Calculated properties

Compound; Symmetry; Case; Method; Remark; Result
hydroxylated monoclinic ZrO2(-111), with 4.5 bridging OH per nm²; -; "surface Zr atom (bonded to 6 O, and to N of the adsorbate; 1.5 Å below the adsorbate-free surface's top heavy atom) beside the adsorbed product of the step O-Zr(NMe2)3* → O-Zr(NMe2)(NMeCH2)* + HNMe2 (earlier: Zr(NMe2)4 binds at O-H and loses NMe2 as HNMe2), coverage 0.75 per nm²"; r2SCAN on r2SCAN+rVV10 geometries; the product may have lower forms; "Bader charge on Zr in the ground state 2.63 e; net Bader charge of the core-ionized zirconium atom, core-hole charge included 2.66 e"
trinickel silicide; Pm-3m; vacancy-mediated zirconium diffusion, substitutional on the Ni site, paired with V_Ni; r2SCAN; -; "QTAIM charge of Zr in the ground-state configuration 1.57 e; magnetic moment of Zr in the lowest-energy state 0 Bohr magnetons; defect relaxation volume in the ground state 8.9 Å^3; shortest Zr–Ni interatomic distance in the most stable configuration 2.41 Å; shortest Zr–Si interatomic distance in the most stable configuration 2.59 Å"
clean Ru(0001); -; Zr atom (bonded to H, 3 N and C, and to 2 Ru of the surface) of intact adsorbed ZrCp(NMe2)3, adsorption density 0.99 nm⁻²; r2SCAN on r2SCAN+rVV10 geometries; partly dissociated, with a bond stretched by over 18%; "Bader charge on Zr in the ground state 2.11 e; net Bader charge of the core-ionized zirconium atom, core-hole charge included 1.84 e; extra electrons in the adsorbate's Bader volumes with the core hole relative to the ground state (overestimate of charge transfer) 1.06"